Calculated properties

AgScSeS (R3m) by r²SCAN → second-order elastic constant C11 102 GPa, second-order elastic constant C12 41.2 GPa, second-order elastic constant C13 51.9 GPa, second-order elastic constant C33 134 GPa, second-order elastic constant C44 11.3 GPa, second-order elastic constant C14 -4.8 GPa
CoNi2 (C2/c) by r²SCAN → second-order elastic constant C44 105 GPa, second-order elastic constant C55 86.1 GPa, second-order elastic constant C66 129 GPa, second-order elastic constant C15 44.3 GPa, second-order elastic constant C25 -46.8 GPa, second-order elastic constant C35 -17.1 GPa
Mg12RhIn3 (P4/mmm) by r²SCAN → second-order elastic constant C11 71.8 GPa, second-order elastic constant C12 34.5 GPa, second-order elastic constant C13 43.2 GPa, second-order elastic constant C33 61.3 GPa, second-order elastic constant C44 27.4 GPa, second-order elastic constant C66 30.4 GPa
Mn2V3Sb(PO4)6 (P1) by r²SCAN+U → second-order elastic constant C11 204 GPa, second-order elastic constant C12 101 GPa, second-order elastic constant C13 106 GPa, second-order elastic constant C22 236 GPa, second-order elastic constant C23 106 GPa, second-order elastic constant C33 209 GPa
Ti6C5O (C2/m) by r²SCAN → second-order elastic constant C44 200 GPa, second-order elastic constant C55 200 GPa, second-order elastic constant C66 199 GPa, second-order elastic constant C15 2.8 GPa, second-order elastic constant C25 2.7 GPa, second-order elastic constant C35 2.3 GPa
InIrO4 (P21/c) by r²SCAN → second-order elastic constant C44 140 GPa, second-order elastic constant C55 91.9 GPa, second-order elastic constant C66 136 GPa, second-order elastic constant C15 47.5 GPa, second-order elastic constant C25 -11.4 GPa, second-order elastic constant C35 35.3 GPa
La3Rh (Cmcm) by r²SCAN → second-order elastic constant C11 69.2 GPa, second-order elastic constant C12 18.2 GPa, second-order elastic constant C13 23.1 GPa, second-order elastic constant C22 42.9 GPa, second-order elastic constant C23 11.3 GPa, second-order elastic constant C33 45.4 GPa
NiCo5O12 (P-1) by r²SCAN+U+rVV10 → second-order elastic constant C45 -0.5 GPa, second-order elastic constant C46 -4.7 GPa, second-order elastic constant C56 -0.3 GPa
BiAlO3 (R-3) by r²SCAN+rVV10 → second-order elastic constant C15 6.6 GPa
MnNiP (Pnma) by r²SCAN → second-order elastic constant C44 79.6 GPa, second-order elastic constant C55 79.6 GPa, second-order elastic constant C66 66.1 GPa
TbIr2Ge2 (P4/nmm) by r²SCAN → second-order elastic constant C11 238 GPa, second-order elastic constant C12 143 GPa, second-order elastic constant C13 143 GPa, second-order elastic constant C33 260 GPa, second-order elastic constant C44 55.2 GPa, second-order elastic constant C66 53.8 GPa
Ta2NiAs (P2_1/m) by r²SCAN → second-order elastic constant C44 148 GPa, second-order elastic constant C55 91.9 GPa, second-order elastic constant C66 110 GPa, second-order elastic constant C15 -12.7 GPa, second-order elastic constant C25 -1.5 GPa, second-order elastic constant C35 30.0 GPa